Relaxed structures from a DFT study of the etch step (*O)2SiF2 + Cl2(g) → (*O)SiClF2 + *OCl (Cl2 breaking the Si-O back bond; once the site has reacted with 1 HF) on α-cristobalite SiO2(101) with 4.9 F per nm²

They can include metastable forms, forms that only their symmetry keeps from distorting, and reference structures, such as a clean host or a free molecule. Many lattices were held, and may come from another functional. Learned potentials proposed many of the starting structures, and made any amorphous part.

A slab (2 Cl, 9 F, 9 H, 56 O and 32 Si atoms), relaxed in r2SCAN+rVV10 with the first 40 atoms held:
108
Lattice="12.8567 0 0 -2.0524 12.6918 0 0 0 25" pbc="T T F"
H 7.08 2.814 6
H 3.353 5.987 6
H -0.375 9.16 6
H 8.755 12.333 6
H 1.73 0.184 6.474
H 10.859 3.357 6.474
H 7.132 6.53 6.474
H 3.405 9.703 6.474
O 5.86 1.102 7.332
O 2.133 4.275 7.332
O 11.262 7.448 7.332
O 7.535 10.621 7.332
Si 6.589 2.542 7.355
Si 2.862 5.715 7.355
Si -0.866 8.888 7.355
Si 8.264 12.061 7.355
Si 2.254 0.295 7.843
O 9.267 0.518 7.774
Si 11.383 3.467 7.843
O 5.539 3.691 7.774
Si 7.656 6.64 7.843
O 1.812 6.864 7.774
Si 3.929 9.813 7.843
O 10.941 10.037 7.774
O 0 2.816 7.898
O 9.129 5.989 7.898
O 5.402 9.162 7.898
O 1.675 12.335 7.898
Si 5.232 0.017 8.345
O 2.383 1.84 8.29
Si 1.505 3.19 8.345
O 11.512 5.013 8.29
Si 10.634 6.363 8.345
O 7.785 8.186 8.29
Si 6.907 9.536 8.345
O 4.058 11.358 8.29
O 7.806 2.577 8.414
O 4.078 5.75 8.414
O 0.351 8.923 8.414
O 9.481 12.096 8.414
Si 9.103 1.718 8.85
Si 5.372 4.892 8.829
Si 1.651 8.064 8.848
Si 10.78 11.239 8.846
O 10.408 2.672 8.87
O 6.679 5.841 8.867
O 2.952 9.023 8.866
O -0.771 12.193 8.867
O 1.521 3.828 9.83
O 10.679 7.043 9.812
O 6.969 10.12 9.842
O 5.292 0.616 9.86
O 5.106 4.246 10.276
O 1.472 7.454 10.33
O 10.569 10.674 10.34
O 8.903 1.132 10.352
O 9.281 5.42 11.25
O 0.143 2.183 11.32
Si 0.92 3.601 11.308
Si 10.075 6.825 11.291
Si 6.366 9.942 11.331
Si 4.715 0.491 11.367
O 5.619 8.525 11.494
O 2.004 11.729 11.531
H 5.522 11.993 11.462
O 3.589 1.632 11.61
O 5.234 11.079 11.56
O 7.239 3.805 11.72
Si 5.757 4.452 11.734
O -0.114 4.782 11.674
O 9.061 8.018 11.674
Si 9.488 1.407 11.843
Si 2.044 7.646 11.834
Si -1.672 10.876 11.824
O -0.186 10.261 11.871
O 10.917 0.687 12.003
O 3.516 6.997 11.968
O 9.669 2.983 12.141
O 5.948 6.011 12.066
Si 8.703 4.273 12.213
O 2.152 9.204 12.211
O -1.564 12.437 12.224
Si 12.447 1.068 12.341
O 2.117 3.64 12.395
O 11.269 6.82 12.378
Si 5.046 7.306 12.369
O 7.594 10.073 12.375
Si 1.313 10.558 12.387
O 5.87 0.772 12.471
Si 3.448 2.799 12.726
O 4.755 3.74 12.774
Si -0.281 5.962 12.767
O 1.029 6.889 12.83
Si 8.887 9.195 12.772
O 8.435 0.753 12.886
O 10.21 10.11 12.852
Si 7.006 1.082 13.562
F 8.676 4.833 13.68
F 12.543 1.64 13.804
F 5.171 7.56 13.913
F 1.257 10.992 13.897
F 6.991 2.583 14.027
Cl 4.41 10.358 14.01
F 3.306 2.142 14.145
F -0.499 5.337 14.189
F 8.662 8.56 14.187
F 6.809 0.301 14.896
Cl 3.872 9.852 15.859

A slab (2 Cl, 9 F, 9 H, 56 O and 32 Si atoms), relaxed in r2SCAN+rVV10 with the first 40 atoms held:
108
Lattice="12.8567 0 0 -2.0524 12.6918 0 0 0 25" pbc="T T F"
H 7.08 2.814 6
H 3.353 5.987 6
H -0.375 9.16 6
H 8.755 12.333 6
H 1.73 0.184 6.474
H 10.859 3.357 6.474
H 7.132 6.53 6.474
H 3.405 9.703 6.474
O 5.86 1.102 7.332
O 2.133 4.275 7.332
O 11.262 7.448 7.332
O 7.535 10.621 7.332
Si 6.589 2.542 7.355
Si 2.862 5.715 7.355
Si -0.866 8.888 7.355
Si 8.264 12.061 7.355
Si 2.254 0.295 7.843
O 9.267 0.518 7.774
Si 11.383 3.467 7.843
O 5.539 3.691 7.774
Si 7.656 6.64 7.843
O 1.812 6.864 7.774
Si 3.929 9.813 7.843
O 10.941 10.037 7.774
O 0 2.816 7.898
O 9.129 5.989 7.898
O 5.402 9.162 7.898
O 1.675 12.335 7.898
Si 5.232 0.017 8.345
O 2.383 1.84 8.29
Si 1.505 3.19 8.345
O 11.512 5.013 8.29
Si 10.634 6.363 8.345
O 7.785 8.186 8.29
Si 6.907 9.536 8.345
O 4.058 11.358 8.29
O 7.806 2.577 8.414
O 4.078 5.75 8.414
O 0.351 8.923 8.414
O 9.481 12.096 8.414
Si 9.1 1.716 8.846
Si 5.377 4.891 8.847
Si 1.651 8.065 8.846
Si 10.78 11.238 8.845
O 10.407 2.671 8.872
O 6.684 5.842 8.868
O 2.953 9.021 8.866
O -0.775 12.197 8.868
O 5.235 0.681 9.814
O 1.554 3.839 9.825
O 10.672 6.997 9.831
O 6.935 10.181 9.825
O 8.891 1.116 10.339
O 5.179 4.29 10.333
O 1.46 7.47 10.333
O 10.595 10.642 10.333
Si 4.763 0.356 11.323
O 0.335 2.097 11.317
Si 1.039 3.55 11.324
Si 10.154 6.734 11.336
O 5.842 8.312 11.292
Si 6.383 9.843 11.312
O 1.983 11.598 11.31
O 9.424 5.29 11.352
O 11.058 0.624 11.769
Si 9.588 1.279 11.78
O 3.652 1.436 11.804
O 7.311 3.757 11.828
Si 5.823 4.39 11.813
O -0.03 4.672 11.762
O 3.597 6.972 11.827
Si 2.113 7.607 11.809
O 9.107 7.881 11.762
O 5.141 10.736 11.769
Si -1.63 10.787 11.816
H 5.024 11.705 11.768
O -0.158 10.128 11.873
O 6.11 0.43 12.212
O 9.708 2.823 12.227
O -1.471 12.34 12.238
Si 12.547 0.98 12.271
Si 8.798 4.154 12.297
O 5.944 5.918 12.307
Si 5.108 7.292 12.291
O 2.227 9.149 12.263
O 7.635 9.98 12.336
Si 1.355 10.493 12.293
O 2.274 3.597 12.363
O 11.399 6.776 12.363
Si 3.533 2.694 12.804
O 4.886 3.559 12.826
Si -0.174 5.905 12.797
O 1.159 6.801 12.829
Si 8.915 9.116 12.787
O 10.24 10.033 12.84
O 8.714 0.455 12.877
F 12.491 1.534 13.745
F 5.103 7.895 13.745
F 8.785 4.671 13.782
F 1.377 11.082 13.76
Cl 5.983 0.151 14.193
F -0.41 5.344 14.244
F 8.677 8.555 14.234
Si 8.109 0.321 14.328
F 3.292 2.163 14.265
F 6.561 11.716 15.017
F 8.361 1.602 15.177
Cl 3.96 12.598 16.386

A slab (2 Cl, 9 F, 9 H, 56 O and 32 Si atoms), relaxed in r2SCAN+rVV10 with the first 40 atoms held:
108
Lattice="12.8567 0 0 -2.0524 12.6918 0 0 0 25" pbc="T T F"
H 7.08 2.814 6
H 3.353 5.987 6
H -0.375 9.16 6
H 8.755 12.333 6
H 1.73 0.184 6.474
H 10.859 3.357 6.474
H 7.132 6.53 6.474
H 3.405 9.703 6.474
O 5.86 1.102 7.332
O 2.133 4.275 7.332
O 11.262 7.448 7.332
O 7.535 10.621 7.332
Si 6.589 2.542 7.355
Si 2.862 5.715 7.355
Si -0.866 8.888 7.355
Si 8.264 12.061 7.355
Si 2.254 0.295 7.843
O 9.267 0.518 7.774
Si 11.383 3.467 7.843
O 5.539 3.691 7.774
Si 7.656 6.64 7.843
O 1.812 6.864 7.774
Si 3.929 9.813 7.843
O 10.941 10.037 7.774
O 0 2.816 7.898
O 9.129 5.989 7.898
O 5.402 9.162 7.898
O 1.675 12.335 7.898
Si 5.232 0.017 8.345
O 2.383 1.84 8.29
Si 1.505 3.19 8.345
O 11.512 5.013 8.29
Si 10.634 6.363 8.345
O 7.785 8.186 8.29
Si 6.907 9.536 8.345
O 4.058 11.358 8.29
O 7.806 2.577 8.414
O 4.078 5.75 8.414
O 0.351 8.923 8.414
O 9.481 12.096 8.414
Si 9.1 1.716 8.846
Si 5.377 4.891 8.847
Si 1.651 8.065 8.846
Si 10.78 11.238 8.845
O 10.407 2.671 8.872
O 6.684 5.842 8.868
O 2.954 9.021 8.867
O -0.775 12.197 8.868
O 5.232 0.683 9.812
O 1.554 3.838 9.826
O 10.671 6.999 9.831
O 6.935 10.183 9.824
O 8.894 1.114 10.338
O 5.182 4.292 10.335
O 1.46 7.468 10.333
O 10.594 10.641 10.333
Si 4.767 0.363 11.324
O 0.345 2.097 11.324
Si 1.046 3.55 11.327
O 9.433 5.284 11.349
Si 10.158 6.731 11.336
O 5.841 8.316 11.293
Si 6.387 9.845 11.313
O 1.992 11.603 11.322
H 5.032 11.711 11.746
O 11.065 0.624 11.765
Si 9.593 1.273 11.779
O 3.653 1.442 11.803
O 7.314 3.762 11.831
Si 5.827 4.394 11.816
O -0.027 4.67 11.765
O 3.598 6.97 11.822
Si 2.115 7.606 11.807
O 9.108 7.873 11.768
O 5.15 10.744 11.776
Si -1.625 10.783 11.813
O -0.152 10.127 11.863
O 6.117 0.448 12.208
O 9.707 2.816 12.23
O -1.466 12.336 12.24
Si 12.554 0.977 12.273
Si 8.804 4.151 12.296
O 5.946 5.922 12.309
Si 5.107 7.294 12.29
O 2.232 9.149 12.259
O 7.642 9.979 12.334
Si 1.358 10.493 12.294
O 2.281 3.603 12.365
O 11.403 6.776 12.362
Si 3.538 2.698 12.806
O 4.892 3.562 12.83
Si -0.17 5.905 12.798
O 1.163 6.801 12.83
Si 8.919 9.114 12.787
O 10.247 10.027 12.838
O 8.724 0.438 12.87
F 12.494 1.526 13.748
F 5.096 7.902 13.743
F 8.797 4.672 13.781
F 1.37 11.071 13.765
Cl 5.995 0.127 14.185
F -0.408 5.348 14.246
F 8.677 8.562 14.237
Si 8.128 0.222 14.313
F 3.301 2.165 14.266
F 6.541 11.561 14.917
F 8.432 1.435 15.241
Cl 3.972 12.502 16.368

A slab (2 Cl, 9 F, 9 H, 56 O and 32 Si atoms), relaxed in r2SCAN+rVV10 with the first 40 atoms held:
108
Lattice="12.8567 0 0 -2.0524 12.6918 0 0 0 25" pbc="T T F"
H 7.08 2.814 6
H 3.353 5.987 6
H -0.375 9.16 6
H 8.755 12.333 6
H 1.73 0.184 6.474
H 10.859 3.357 6.474
H 7.132 6.53 6.474
H 3.405 9.703 6.474
O 5.86 1.102 7.332
O 2.133 4.275 7.332
O 11.262 7.448 7.332
O 7.535 10.621 7.332
Si 6.589 2.542 7.355
Si 2.862 5.715 7.355
Si -0.866 8.888 7.355
Si 8.264 12.061 7.355
Si 2.254 0.295 7.843
O 9.267 0.518 7.774
Si 11.383 3.467 7.843
O 5.539 3.691 7.774
Si 7.656 6.64 7.843
O 1.812 6.864 7.774
Si 3.929 9.813 7.843
O 10.941 10.037 7.774
O 0 2.816 7.898
O 9.129 5.989 7.898
O 5.402 9.162 7.898
O 1.675 12.335 7.898
Si 5.232 0.017 8.345
O 2.383 1.84 8.29
Si 1.505 3.19 8.345
O 11.512 5.013 8.29
Si 10.634 6.363 8.345
O 7.785 8.186 8.29
Si 6.907 9.536 8.345
O 4.058 11.358 8.29
O 7.806 2.577 8.414
O 4.078 5.75 8.414
O 0.351 8.923 8.414
O 9.481 12.096 8.414
Si 5.377 4.892 8.849
Si 1.651 8.065 8.846
Si 10.779 11.239 8.845
Si 9.099 1.712 8.852
O 10.406 2.668 8.872
O 6.683 5.843 8.868
O 2.951 9.024 8.866
O -0.772 12.196 8.868
O 5.221 0.655 9.835
O 1.55 3.875 9.805
O 10.664 6.992 9.834
O 6.966 10.18 9.819
O 8.877 1.106 10.342
O 5.183 4.294 10.338
O 1.463 7.469 10.333
O 10.595 10.649 10.333
Si 4.718 0.432 11.343
O 0.49 2.084 11.331
Si 1.068 3.587 11.314
O 9.458 5.243 11.347
Si 10.149 6.704 11.337
O 5.782 8.379 11.292
Si 6.405 9.874 11.306
O 2.037 11.66 11.507
O 11.149 0.7 11.611
O 5.204 10.859 11.708
Si 9.639 1.24 11.759
O 3.639 1.536 11.809
O 7.311 3.777 11.831
Si 5.837 4.429 11.815
O -0.053 4.657 11.758
O 3.592 6.966 11.836
Si 2.11 7.604 11.811
O 9.078 7.828 11.774
O -0.121 10.149 11.818
Si -1.61 10.773 11.808
H 5.365 11.781 11.944
O 6.123 0.666 12.204
Si 12.601 0.991 12.241
O 9.684 2.775 12.251
O 2.316 3.74 12.323
Si 8.809 4.125 12.305
O 5.971 5.969 12.267
Si 5.099 7.319 12.286
O 2.241 9.148 12.262
O 7.672 9.977 12.317
O -1.468 12.317 12.269
O 11.393 6.771 12.365
Si 1.357 10.482 12.369
Si 3.525 2.801 12.818
Si -0.183 5.895 12.795
O 1.148 6.797 12.822
Si 8.937 9.088 12.778
O 10.294 9.953 12.81
O 8.904 0.304 12.872
O 4.895 3.634 12.854
F 12.471 1.576 13.697
F 5.101 7.907 13.748
F 8.808 4.668 13.781
Cl 5.852 0.628 13.876
F 1.274 10.942 13.871
F -0.41 5.335 14.242
F 8.677 8.565 14.235
F 3.187 2.305 14.268
F 8.772 12.022 14.323
Si 7.269 12.5 14.359
Cl 6.134 11.01 15.044
F 9.242 1.036 15.332
